## Lu$_2$Hf$_2$O$_7$ (C2/m, No. 12), magnesium at an interstitial site ($\mathrm{Mg_{i}}$)
r²SCAN, against HSE06's band edges results
depth of the defect's deepest level from the nearer band edge: 1.00 eV

## Y$_3$Ga$_5$O$_{12}$ (Ia$\bar{3}$d, No. 230), beryllium at an interstitial site ($\mathrm{Be_{i}}$)
r²SCAN, against HSE06's band edges results
depth of the defect's deepest level from the nearer band edge: 0.56 eV

## hexagonal GeSb$_4$Te$_7$, nitrogen at an interstitial site ($\mathrm{N_{i}}$)
r²SCAN+rVV10, against HSE06's band edges results
depth of the defect's deepest level from the nearer band edge: 0.23 eV

## ordered Sn$_{0.75}$Ge$_{0.25}$O$_2$ (Immm, No. 71), sulfur at an interstitial site ($\mathrm{S_{i}}$)
r²SCAN, against HSE06's band edges results
depth of the defect's deepest level from the nearer band edge: 0.89 eV

## GaAl7N8 (Cm), Be on Al's site
r²SCAN, against HSE06's band edges results
depth of the defect's deepest level from the nearer band edge: 1.20 eV
E$_A$ − E$_V$: 1.20 eV
classical capture barrier: 1.97 eV
acceptor-related emission peak energy: 2.94 eV

## Sc2Mo3O12 (Pbcn), interstitial Be
r²SCAN, against HSE06's band edges results
depth of the defect's deepest level from the nearer band edge: 1.22 eV

## chalcopyrite CuInTe$_2$, tin substituting for copper (SnCu)
r²SCAN, against HSE06's band edges results
depth of the defect's deepest level from the nearer band edge: 0.07 eV

## ordered BeTe$_{0.75}$Se$_{0.25}$ (P$\bar{4}$m2, No. 115), antimony substituting for tellurium (SbTe)
r²SCAN, against HSE06's band edges results
depth of the defect's deepest level from the nearer band edge: 0.75 eV
E$_A$ − E$_V$ of the dopant: 0.75 eV

## InAlO3 (P63/mmc), interstitial V
r²SCAN, against HSE06's band edges results
depth of the defect's deepest level from the nearer band edge: 1.99 eV

## GaNbO$_4$ (C2/m, No. 12), zinc substituting for gallium (ZnGa)
r²SCAN, against HSE06's band edges results
depth of the defect's deepest level from the nearer band edge: 1.42 eV
E$_A$ − E$_V$: 1.42 eV

## In3GaSb4 (P-43m), interstitial Al
r²SCAN+rVV10, against HSE06's band edges results
depth of the defect's deepest level from the nearer band edge: 0.01 eV

## AgBiW$_2$O$_8$ (C2/m, No. 12), nitrogen substituting for oxygen (NO)
r²SCAN, against HSE06's band edges results
depth of the defect's deepest level from the nearer band edge: 1.02 eV
E$_A$ − E$_V$ of the dopant: 1.02 eV

## chalcopyrite ZnGeP$_2$, silicon substituting for phosphorus (SiP)
r²SCAN, against HSE06's band edges results
depth of the defect's deepest level from the nearer band edge: 0.25 eV
E$_A$ − E$_V$: 0.25 eV
classical capture barrier: 3.64 eV
acceptor-related emission peak energy: 1.49 eV

## ordered InSb$_{0.5}$As$_{0.5}$ (P$\bar{4}$m2, No. 115), zinc substituting for indium (ZnIn)
a hydrogen-like model (on r²SCAN+rVV10's band mass) results
remark: a hydrogen-like estimate
depth of the defect's deepest level from the nearer band edge: 0.04 eV
zinc acceptor depth relative to the valence band edge: 0.04 eV

## ordered RuSe$_{0.5}$S$_{1.5}$ (P2$_1$, No. 4), bismuth substituting for ruthenium (BiRu)
r²SCAN, against HSE06's band edges results
depth of the defect's deepest level from the nearer band edge: 0.72 eV

## MgGa$_2$GeN$_4$ (I$\bar{4}$2m, No. 121), fluorine at an interstitial site ($\mathrm{F_{i}}$)
r²SCAN, against HSE06's band edges results
depth of the defect's deepest level from the nearer band edge: 1.20 eV
E$_A$ − E$_V$: 1.20 eV

## chalcopyrite AgInS2 (I-42d), Ti on Ag's site
r²SCAN, against HSE06's band edges results
depth of the defect's deepest level from the nearer band edge: 0.68 eV
defect emission peak energy: 0.50 eV
classical capture barrier: 0.22 eV

## As$_2$O$_3$ (P2$_1$, No. 4), germanium substituting for arsenic (GeAs)
r²SCAN+rVV10, against HSE06's band edges results
depth of the defect's deepest level from the nearer band edge: 1.54 eV
E$_C$ − E$_D$: 3.06 eV
E$_A$ − E$_V$ of the dopant: 1.54 eV

## RbNa$_2$Ag$_3$P$_2$ (R$\bar{3}$m, No. 166), hydrogen at an interstitial site ($\mathrm{H_{i}}$)
r²SCAN+rVV10, against HSE06's band edges results
depth of the defect's deepest level from the nearer band edge: 0.17 eV
E$_C$ − E$_D$: 0.17 eV
E$_A$ − E$_V$: 0.95 eV
defect formation energy of interstitial hydrogen in the +1 charge state for E$_F$ at the top of the valence band: 0.76 eV

## B8 MgTe, fluorine substituting for tellurium (FTe)
a hydrogen-like model (on r²SCAN+rVV10's band mass) results
remark: a hydrogen-like estimate
depth of the defect's deepest level from the nearer band edge: 0.01 eV
F donor level below the conduction band minimum: 0.01 eV

## Mg$_2$SnGeN$_4$ (Pmn2$_1$, No. 31), aluminum at an interstitial site ($\mathrm{Al_{i}}$)
r²SCAN, against HSE06's band edges results
depth of the defect's deepest level from the nearer band edge: 0.80 eV

## Cu$_2$SiTe$_3$ (Cc, No. 9), hydrogen at an interstitial site ($\mathrm{H_{i}}$)
a hydrogen-like model (on r²SCAN+rVV10's band mass) results
remark: a hydrogen-like estimate
depth of the defect's deepest level from the nearer band edge: 0.03 eV
E$_A$ − E$_V$: 0.03 eV

## Cd2Ta2O7 (Fd-3m), interstitial Si
r²SCAN, against HSE06's band edges results
depth of the defect's deepest level from the nearer band edge: 0.48 eV

## SiO$_2$ (Ibam, No. 72), boron substituting for silicon (BSi)
r²SCAN, against HSE06's band edges results
depth of the defect's deepest level from the nearer band edge: 2.86 eV
E$_A$ − E$_V$: 2.86 eV
classical capture barrier: 1.68 eV
acceptor-related emission peak energy: 3.22 eV